{"formula": "single W atom adsorbed on Si(111) with a monolayer of Cl (one atop each top-layer Si atom)", "xc": "transition-state theory on PBEsol with r2SCAN+rVV10's prefactor", "remark": "the same calculation in r2SCAN+rVV10 missed its lab check on barriers; a lower route may have been missed", "adatom hop rate per path along the easy diffusion direction at 25 °C [s⁻¹]": 3.5e-21, "adatom hop rate per path along the easy diffusion direction at 100 °C [s⁻¹]": 1.6e-14, "adatom hop rate per path along the easy diffusion direction at 250 °C [s⁻¹]": 6.4e-07, "adatom hop rate per path along the easy diffusion direction at 400 °C [s⁻¹]": 0.010}
{"formula": "a single Co adatom on Co(0001) with Al in a quarter of its top layer", "xc": "transition-state theory on RPBE", "remark": "not checked against measurements; the added element's arrangement is assumed", "adatom hop rate per path along the easy diffusion direction at 25 °C [s⁻¹]": 33, "adatom hop rate per path along the easy diffusion direction at 100 °C [s⁻¹]": 5200, "adatom hop rate per path along the easy diffusion direction at 250 °C [s⁻¹]": 1.7e+06, "adatom hop rate per path along the easy diffusion direction at 400 °C [s⁻¹]": 4.1e+07}
{"formula": "single molybdenum atom on the (100) face of palladium", "xc": "transition-state theory on r2SCAN+rVV10 with PBEsol's prefactor", "remark": "this method missed its lab check on barriers; the adatom is metastable, as it's lower once it enters or rearranges the surface; functionals disagree on its spin; the slab's magnetism may be an artefact", "adatom hop rate per path along the easy diffusion direction at 25 °C [s⁻¹]": 5.1e-12, "adatom hop rate per path along the easy diffusion direction at 100 °C [s⁻¹]": 3.4e-07, "adatom hop rate per path along the easy diffusion direction at 250 °C [s⁻¹]": 0.11, "adatom hop rate per path along the easy diffusion direction at 400 °C [s⁻¹]": 120}
{"formula": "a single Rh adatom on bare TiN(100)", "xc": "transition-state theory on rev-vdW-DF2 with r2SCAN+rVV10's prefactor", "remark": "the same calculation in r2SCAN+rVV10 missed its lab check on barriers; the program warned about an electronic state", "adatom hop rate per path along the easy diffusion direction at 25 °C [s⁻¹]": 56000, "adatom hop rate per path along the easy diffusion direction at 100 °C [s⁻¹]": 1.5e+06, "adatom hop rate per path along the easy diffusion direction at 250 °C [s⁻¹]": 6e+07, "adatom hop rate per path along the easy diffusion direction at 400 °C [s⁻¹]": 4.7e+08}
{"formula": "isolated Cu adatom on Ir(111) under 1.5% biaxial compressive strain", "xc": "transition-state theory on PBEsol with r2SCAN+rVV10's prefactor", "remark": "not checked against measurements", "adatom hop rate per path along the easy diffusion direction at 25 °C [s⁻¹]": 5.2e+09, "adatom hop rate per path along the easy diffusion direction at 100 °C [s⁻¹]": 1.8e+10, "adatom hop rate per path along the easy diffusion direction at 250 °C [s⁻¹]": 7e+10}
{"formula": "single Ru adatom on the W(110) surface alloy with 25 at.% Zr in the outermost layer", "xc": "transition-state theory on PBEsol with r2SCAN+rVV10's prefactor", "remark": "not checked against measurements; the added element's arrangement is assumed", "adatom hop rate per path along the easy diffusion direction at 25 °C [s⁻¹]": 6.5e-19, "adatom hop rate per path along the easy diffusion direction at 100 °C [s⁻¹]": 9.4e-13, "adatom hop rate per path along the easy diffusion direction at 250 °C [s⁻¹]": 9.8e-06, "adatom hop rate per path along the easy diffusion direction at 400 °C [s⁻¹]": 0.076}
{"formula": "single Cu atom adsorbed on monolayer 1T-SnS2", "xc": "transition-state theory on r2SCAN+rVV10", "remark": "this method missed its lab check on barriers; may depend on the cell and k-mesh", "adatom hop rate per path along the easy diffusion direction at 25 °C [s⁻¹]": 54, "adatom hop rate per path along the easy diffusion direction at 100 °C [s⁻¹]": 9300, "adatom hop rate per path along the easy diffusion direction at 250 °C [s⁻¹]": 3.3e+06, "adatom hop rate per path along the easy diffusion direction at 400 °C [s⁻¹]": 8.6e+07}
{"formula": "a single Ru adatom on Cu(111) with Ag in a quarter of its top layer", "xc": "transition-state theory on PBEsol with r2SCAN+rVV10's prefactor", "remark": "not checked against measurements; the added element's arrangement is assumed", "adatom hop rate per path along the easy diffusion direction at 25 °C [s⁻¹]": 560, "adatom hop rate per path along the easy diffusion direction at 100 °C [s⁻¹]": 50000, "adatom hop rate per path along the easy diffusion direction at 250 °C [s⁻¹]": 8.3e+06, "adatom hop rate per path along the easy diffusion direction at 400 °C [s⁻¹]": 1.4e+08}